First-principles data

Within GFN1-xTB (tight binding), Hf_Ti (site 2 of 2) in NiTi₃S₆ [P-31c] (substituted fraction x = 1/12) is found to have a DOS near E_F (about ±0.4 eV) of 1.939 states/eV per atom.
Pt substituting for Ag in Au5Ag [P-6m2] (1 in 4) was studied in r2SCAN (remark: doubtful), where its DOS near E_F (about ±0.4 eV) equals 0.325 states/eV per atom.
A neutral Zr-on-Pd antisite in Zr2Nb2Pd [I4/mmm] (25-atom cell) was studied in HSEsol, where its DOS near E_F (about ±0.4 eV) equals 0.822 states/eV per atom.
Within LDA, Ga₂AlRu₁₂ [I4/m] is found to have a DOS near E_F (about ±0.4 eV) of 1.186 states/eV per atom.
Neutral V_C (next to 6 W) in W₃Ta₃C₂N₄ [P3m1] (48-atom simulation cell) was studied in HSEsol, where its DOS near E_F (about ±0.4 eV) equals 0.137 states/eV per atom.
Neutral V_Pt (13-fold site) in Pt₈CaSrB₂ [P-31m] (36-atom simulation cell) was studied in N12, where its DOS near E_F (about ±0.4 eV) equals 0.474 states/eV per atom.
Within r2SCAN+rVV10, a neutral Ge-on-S antisite (4-fold site) in GeS [Amm2] (24-atom cell) is found to have a DOS near E_F (about ±0.4 eV) of 0.197 states/eV per atom.
Within r2SCAN-L, neutral V_Cu in Zn₂CuPd₃ [P4/mmm] (24-atom simulation cell) is found to have a DOS near E_F (about ±0.4 eV) of 0.284 states/eV per atom.
Within r2SCAN, neutral Zn_Al (next to 6 Al and 6 Zn) in Al₃Zn₂ [P-3m1] (35-atom simulation cell) is found to have a DOS near E_F (about ±0.4 eV) of 0.347 states/eV per atom.
Within optB88-vdW, NiY₂Si₃ [P6/mmm] is found to have a DOS near E_F (about ±0.4 eV) of 0.388 states/eV per atom.
Sn_Ta (next to 4 Ga, 8 Ta and 3 Zr) in Ga₂Ta₃Zr [Fmm2] (substituted fraction x = 1/18) was studied in r2SCAN+SOC, where its DOS near E_F (about ±0.4 eV) equals 0.472 states/eV per atom.
Within HSE03, neutral V_N (next to 3 Nb, 2 Ta and 1 Ti) in Nb₂Ta₂Ti₃N₇ [Cm] (42-atom simulation cell) is found to have a DOS near E_F (about ±0.4 eV) of 0.401 states/eV per atom.
Within HISS, Al substituting for Fe in ZrFe4Au [F-43m] (1 in 16) (remark: doubtful: the cells may be in different spin or electronic states, so their differences needn't come from the stated change) is found to have a DOS near E_F (about ±0.4 eV) of 0.289 states/eV per atom, a spin polarization ratio near the Fermi energy of 2.85 %, a cell spin magnetic moment of 41.24 μB and a maximum local spin moment of 3.176 μB.
Within HSE06, neutral V_W (site 1 of 2) in W₃Ti₂N₅ [P-6m2] (40-atom simulation cell) is found to have a DOS near E_F (about ±0.4 eV) of 0.235 states/eV per atom.
Within PBEsol, neutral Hᵢ in In₆Ag₃Sr₂ [P31m] (33-atom simulation cell) is found to have a DOS near E_F (about ±0.4 eV) of 0.404 states/eV per atom.
Within HSE06, Ni₅Pd₂Fe₂ [C2/m] is found to have a DOS near E_F (about ±0.4 eV) of 0.341 states/eV per atom, a spin polarization ratio near the Fermi energy of -35.64 % and a maximum local spin moment of 3.535 μB.
Within r2SCAN, TiV3 [Fm-3m] is found to have a DOS near E_F (about ±0.4 eV) of 1.722 states/eV per atom.
Cu substituting for Si in Mn2Ni3Si [P63/mmc] (1 in 6) was studied in PBEsol, where its DOS near E_F (about ±0.4 eV) equals 0.715 states/eV per atom, its spin polarization ratio near the Fermi energy equals -24.01 %, its cell spin magnetic moment equals 47.9 μB and its maximum local spin moment equals 3.514 μB.
Within TM, SnZrHfS₂Te₃Se [Cm] is found to have a DOS near E_F (about ±0.4 eV) of 0.338 states/eV per atom.
Pt₄La₃Ge₂Si₂ [Immm] was studied in PBEsol, where its DOS near E_F (about ±0.4 eV) equals 0.656 states/eV per atom.
GaY₄TeSe₂ [P2/m] was studied in LDA, where its DOS near E_F (about ±0.4 eV) equals 0.391 states/eV per atom.
NiIrCaP₂ [I-4m2] was studied in r2SCAN, where its DOS near E_F (about ±0.4 eV) equals 0.581 states/eV per atom.
A neutral Sn-on-Hg antisite in Cu2HgSnSe3Te [Cm] (32-atom cell) was studied in OFR2, where its DOS near E_F (about ±0.4 eV) equals 0.146 states/eV per atom.
Within r2SCAN+D3(BJ), AlIn₅As₆ [P-1] is found to have a DOS near E_F (about ±0.4 eV) of 0.472 states/eV per atom.